First-principles data

With rev-vdW-DF2//r2SCAN+rVV10, we obtain for the reaction HfCl4 → HfCl3* + Cl* at a full inhibitor layer of iodoethane (bound by EtI → C2H4* + I* + ½ H2; 2.7 per nm²), less one molecule per cell, on pristine W(110) (1.48 nm² cell) (remark: not checked against measurements; the inhibitors move aside, over an unknown barrier; the reference layer relaxed to a lower form) a reaction energy from the separated reactants to the adsorbed products of -1.93 eV.
With harmonic transition-state theory on rev-vdW-DF2, we obtain for the loss of one I atom from adsorbed SiH₂I₂ to the Mo(111) surface, leaving SiH₂I* and I* (remark: this method missed its lab check on barriers; it probably has a faster way to split; no saddle, as the path falls straight to the products; a reactant or product has no intact minimum; further bonds break past the saddle) a log10 of the rate constant of the forward reaction in s⁻¹ at 200 °C of 10.3, a log10 of the rate constant of the forward reaction in s⁻¹ at 300 °C of 10.8, a log10 of the rate constant of the forward reaction in s⁻¹ at 400 °C of 11.1 and a log10 of the reactive sticking probability at 300 °C of 0.0.
Calculations on the reaction O-H* + AlEt3 → O-AlEt2* + C2H6 (AlEt3 = triethylaluminium) at a full inhibitor layer of (dimethylamino)trimethylsilane (bound by SiMe3(NMe2) + H* → SiC3H9* + C2H7N; 2.8 per nm²), less one molecule per cell, on a-SiO₂ (4.1 OH/nm²) (1.45 nm² cell) with r2SCAN+rVV10 (remark: one patch of a glass that a learned potential made; the slab has a lower form) yield a Bader charge on the reacting H atom in the transition state of 0.55 e, a Bader charge on the reacting Al atom in the transition state of 2.40 e and a Bader charge on the reacting C atom in the transition state of -0.62 e.
With TASK, we obtain for an O vacancy near the interface of amorphous HfO2 on monolayer WS2 (3.2 Å into the amorphous HfO2 from interface 1, at a site bonded to 3 Hf) (remark: one site in one model; a lower structure may be missing; the same calculation in HSE06 missed its lab check) a trap level E_t(+2/+1) measured from E_V of the WS₂ monolayer of 1.67 eV.
Calculations on a Zn atom (bonded to 5 O; 3.85 Å from the defect) at an O vacancy holding one H (charge +1; as H on metal; the missing O was bonded to 2 In and 1 Zn; nearest metals Zn at 1.9 Å, In at 2.1 Å, In at 2.3 Å, Ga at 3.2 Å and Ga at 3.3 Å) in amorphous InGaZnO₄ generated with a cooling rate of 270 K/ps with r2SCAN meta-GGA (remark: not checked against measurements; a learned potential made the glass; without the cell's charged background, about 0.2 eV higher per unit of positive charge; with the core hole its sign may differ) yield an initial-state chemical shift of the Zn 1s binding energy from its mean in the defect-free film of -0.14 eV and a defect-induced initial-state shift in the Zn 1s binding energy of the same atom of 0.04 eV.
With r2SCAN+rVV10, we obtain for one Mo atom on defect-free freestanding single-layer 1T-TiS₂ (at its deepest site) an absolute out-of-plane displacement from the sheet mid-plane of 1.11 Å, a QTAIM charge of Mo of 0.98 e, a Mo magnetic moment (Hirshfeld) of 0.00 μ_B, a total magnetic moment of 0 μ_B, a shortest Mo-S distance of 2.32 Å and a shortest Mo-Ti distance of 2.53 Å.
Calculations on a Na interstitial defect in InAs (with the pure elements as reservoirs) with HSE06 hybrid DFT (remark: a lower state may be missing; not checked against measurements) yield a midgap formation energy of -0.39 eV, a defect charge state q (E_F at midgap) of 1 e and a formation energy in the +1 charge state with the Fermi level at the valence band maximum of -0.60 eV.
Calculations on the reaction Ru(cymene)* + O* → Ru* + cyclo[C(CH(CH3)2)CHCHC(CH3)(O)CHCH]* on Ru(10-11) (cymene: p-cymene) with harmonic transition-state theory on r2SCAN+rVV10//rev-vdW-DF2 (remark: the same calculation in rev-vdW-DF2 missed its lab check on barriers; the saddle is only one stage's, and another may be higher; DFT didn't follow the whole path) yield a lg(k_f/s⁻¹) at 200 °C, site-normalised, unit coverages of -14.8, a lg(k_f/s⁻¹) at 300 °C, site-normalised, unit coverages of -10.2, a lg(k_f/s⁻¹) at 400 °C, site-normalised, unit coverages of -7.0 and a log10 of the reverse rate constant in s⁻¹ at 300 °C, per site at unit coverages of -2.0.
With r2SCAN+rVV10, we obtain for the reaction O-H* + Mo(NMe2)4 → O-Mo(NMe2)3* + HNMe2 (Mo(NMe2)4 = tetrakis(dimethylamido)molybdenum) at a full inhibitor layer of acetylacetone (enol) (bound by Hacac + OH* → C5H7O2* + H2O; 3.6 per nm²) on a-Al₂O₃ (7.2 OH/nm²) (1.11 nm² cell) (remark: not checked against measurements; a surface atom is drawn up, over an unknown barrier; one patch of a glass that a learned potential made; the slab has a lower form) a reaction energy from the separated reactants to the adsorbed products of 1.24 eV and an E(separated products) − E(separated reactants) of 0.37 eV.
With PBE0-D3(BJ)//ωB97X-D3(BJ), we obtain for the electron-impact fragmentation of PH₂(SiH₃) gas into the anion PH₂⁻ and the cation SiH₃⁺ (remark: not checked against measurements) a thermochemical threshold at 0 K of 10.03 eV.
With HSE06 hybrid DFT, we obtain for Li2ZnGe (space group P63/mmc) (r2SCAN structure) a ρ₀λ product along a (constant mean free path approximation) of 41.3 ×10⁻¹⁶ Ω m², a product of bulk resistivity and electron mean free path for current along c, with constant mean free path of 168 ×10⁻¹⁶ Ω m² and a ρλ (constant λ, from direction-averaged σ) of 55.1 ×10⁻¹⁶ Ω m².
Calculations on the gas-phase silylation BCl3 + SiHCl3 → BCl2SiCl3 + HCl with ωB97X-D3(BJ) yield a d(B-Cl) for the reacting bond of reactant 1 of 1.74 Å, a B–Cl Mayer bond order in the first reactant (reacting bond) of 1.33, a first reactant's Hirshfeld charge on boron of 0.16 e, a reacting H-Si bond distance in reactant 2 of 1.47 Å and a Mayer bond order of the reacting H-Si bond in the second reactant of 0.94.
With one-shot HSE06 on r2SCAN+rVV10 orbitals and geometries, we obtain for an unsupported 8-cation-layer (110) slab cleaved from ferroelectric o-HfO₂ (Pca21) (polar axis c, with 1 × (3 O replaced by 2 N) on each face per 36 Å² cell) (remark: not checked against measurements; the k-mesh can miss a band edge) an ionization energy averaged over both surfaces of 5.99 eV, a χ (mean of both faces) of 1.34 eV and a theoretical energy band gap (counting any surface states) of 4.7 eV.
With rev-vdW-DF2//r2SCAN+rVV10, we obtain for the etch reaction ScF3(s) + C2H6(g) → ScF2(C2H5)(g) + HF(g) of bulk solid phase of ScF₃ (space group Pm-3m) (remark: only r2SCAN+rVV10 has a lab check's verdict) a net reaction energy per atom removed of 5.79 eV.
With r2SCAN+rVV10, we obtain for one HF molecule in SiOCN glass (H atomic fraction 11%, model stoichiometry Si₄₀O₄₀N₁₈C₁₀H₁₄) (at one cell's bottleneck, in a ring of 12 Si, 1 C, 5 N and 6 O atoms, centred 2.33 Å from the nearest atom of the undisturbed glass, closest contact H to H 1.78 Å, at the transition state) (remark: the glass is a bond-switching model; for the intact gas, which may also react with the glass; one of the path's saddles is unconfirmed, so the barrier may be too low) a net AIM charge on the molecule of -0.04 e, a guest molecule bond length of 0.937 Å, a maximum displacement magnitude among the glass matrix atoms of 0.22 Å and a strain energy E_strain of the host glass of 0.06 eV.
With GGA-PBEsol, we obtain for Yb-doped zinc-blende GaN (33.3% of cations replaced) (stress-free, one quasi-random Ga32Yb16N48 cell) (remark: not checked against measurements) an a-axis lattice constant of 4.706 Å.
With rev-vdW-DF2, we obtain for the reaction NH₃* + O* → NH₂* + OH* on the Ir(211) surface (remark: not checked against measurements) a reaction energy E_rxn, non-interacting separate adsorbates of -0.32 eV.
Calculations on the band of the Ge-Cl stretch of Cl bonded to Ge (one mode per cell) at the reacting site after the step SiH3Cl(g) → SiH3* + Cl* (at neighbouring atoms of two dimers in one row (bare Ge and bare Ge)) on Si(001)-(2×1) slab with the remaining surface sites passivated by hydrogen (2.4 nm² cell) with rev-vdW-DF2 (remark: the product may have lower forms) yield a harmonic frequency of 355 cm^-1.
Calculations on Ta(NMe2)5 adsorbed on bare monoclinic ZrO2(-111) (coverage 0.75 per nm², intact) with RPBE-D3//r2SCAN+rVV10 (remark: not checked against measurements; partly dissociated, with a bond stretched by over 18%) yield an adsorption energy, defined as E(adsorbate/surface) − E(surface) − E(free adsorbate) of -1.87 eV.
With PBE0-D3(BJ)//ωB97X-D3(BJ), we obtain for gaseous AlCl2(OtBu) (name: (tert-butoxo)dichloroaluminium) (remark: not checked against measurements; an electronic state is unsure) a vertical ionization energy of 10.22 eV.
With rev-vdW-DF2, we obtain for Ag in place of one Si atom 4.9 Å below the Ni/Si-terminated NiSi(111) surface (axes b < a < c) an Ag z-coordinate relative to the top atoms of the clean slab (positive towards vacuum) of -4.80 Å, a deviation of the silver atom from the regular lattice position of 0.17 Å, a minimum Ag–Ni interatomic distance of 2.53 Å, a minimum Ag–Si interatomic distance of 2.64 Å, a Bader net atomic charge Q(Ag) of -0.12 e and a largest host-lattice atomic displacement u_max of 0.38 Å.
Calculations on a Ga atom (neighbours O at 1.78, 1.84 and 1.87 Å; nearest metal Zn at 2.71 Å; 1.93 Å from the defect) with the most spin in its sphere at an O vacancy holding two H (charge +1; as H2; the missing O was bonded to 2 Ga and 2 Zn; nearest metals Ga at 1.9 Å, Zn at 2.4 Å, Zn at 3.0 Å, Zn at 3.0 Å and Ga at 3.1 Å) in Ga-Zn-O in the amorphous phase (Ga:Zn at. ratio 1:1) with r2SCAN meta-GGA (remark: not checked against measurements; a learned potential made the glass; this method's Ga and In couplings were 30 to 70% too small in two measured radicals; the isotropic part lacks core polarization; this form is never the stable one in HSE06) yield an isotropic average Tr(A)/3 of the ⁶⁹Ga hyperfine tensor of 1327 MHz, a smallest-magnitude principal value of the ⁶⁹Ga hyperfine tensor of 1269 MHz, a ⁶⁹Ga HFC tensor principal value of intermediate magnitude of 1275 MHz and a largest-magnitude principal value of the ⁶⁹Ga hyperfine tensor of 1436 MHz.
With r2SCAN on r2SCAN+rVV10 geometries, we obtain for Mg in place of Ti paired with a vacancy of O at the 180° domain wall on (100) in tetragonal PbTiO3 (with a and b clamped to SrTiO3, charge 0, defect at (0.5, 0.5, 0.5) and (0.5, 0, 0.5) of the non-polar parent's cell, one defect per 65 Å² of wall) (remark: not checked against measurements) a defect–wall interaction energy, with attraction counted as positive of 0.480 eV and a defect energy offset between the two domains, magnitude of 0.001 eV.
Calculations on the ionizing electron–PO(OH) collision producing PO + OH⁺ + 2e in the gas phase with PBE0-D3(BJ)//ωB97X-D3(BJ) (remark: not checked against measurements) yield a thermochemical threshold at 0 K of 17.61 eV.